CuIn2AsS2 (space group I-4m2), (100) surface, 8.1 Å film
functional: r2SCAN meta-GGA
ionization potential: 4.81 eV

HfZr6N7 (space group C2/m), neutral Zr vacancy (site 1 of 3), 28-atom cell
functional: r2SCAN meta-GGA
mean radial shift ⟨Δr⟩ of the defect's first neighbours (negative if inward): 0.102 Å
largest displacement magnitude among host-lattice atoms: 0.140 Å

orthorhombic TiGeO4 (space group Cmmm)
functional: HSE06 hybrid DFT
volume per atom: 9.8 Å³ per atom

ZrI2, Br substituting for I (site 1 of 2) in a sheet, 1 in 24
functional: r2SCAN+D3(BJ)-ATM
conduction band minimum below the vacuum level: 3.77 eV

SrI2 (space group R-3m), sheet, 1 layer
functional: HSE06+D3
theoretical energy band gap: 5.35 eV

double perovskite Ba2YMoO6, substitutional cobalt impurity at the yttrium site (CoY), substitution level 1/4
functional: r2SCAN meta-GGA
cell length a: 8.339 Å
mean dopant–neighbour distance over the 6 closest atoms: 2.225 Å
relative change in volume per atom: -1.870 %

LaNi2In (space group P63/mmc)
functional: HSE06 hybrid DFT
remark: doubtful: it includes the strain energy of another functional's geometry
formation energy: -0.41 eV per atom

beta-Ti3Au (space group Pm-3n), substitutional palladium impurity at the titanium site (PdTi), substitution level 1/24
functional: HSE06 hybrid DFT
substitution energy: -0.59 eV

hexagonal ordered Mg2PtIn0.5Al0.5 (space group P-6m2), (11-20) slab, t_film = 11.2 Å
functional: r2SCAN meta-GGA
surface energy: 1.13 J/m2

orthorhombic Fe5BrO8 (space group Pmm2), distant pair
functional: rMS-RPBEl
remark: doubtful: the run may have ended in a false, metastable or unconverged electronic or spin state
N(E) within ~0.4 eV of E_F: 0.472 states/eV per atom
spin polarisation in the vicinity of the Fermi level: -65.77 %
net spin magnetic moment per cell: 32.78 μB

monoclinic In2AlGa3N6 (space group Pm)
functional: HSE06 hybrid DFT
mixing enthalpy with respect to Pmn21 InGa2N3 and Pmn21 InAl2N3: -3.024 meV atom⁻¹

rhombohedral Pd3AgSe6 (space group R3), neutral selenium on the palladium site (SePd) (site 2 of 3), supercell of 40 atoms
functional: r2SCAN-L
N(E) within ~0.4 eV of E_F: 0.497 states/eV per atom

orthorhombic Ti3Zn2Ga (space group Cmmm)
functional: DFT (PBEsol)
frequency of the lowest Γ-point optical mode (negative values denote imaginary frequencies): 126.4 1/cm

LN-type ZnTiO3, substitutional vanadium impurity at the titanium site, substitution level 1/8
functional: DFT (PBEsol)
net spin magnetic moment per cell: 1 μB
largest local magnetic moment (spin contribution): 0.759 μB

VNi2Ge (space group P21/m), (010) surface, 5.7 Å film
functional: DFT (PBEsol)
surface energy: 2.06 J/m2

tetragonal Fe5PtPdNi3 (space group P4mm)
functional: PBEsol+SOC
net spin moment: 1.61 μB/atom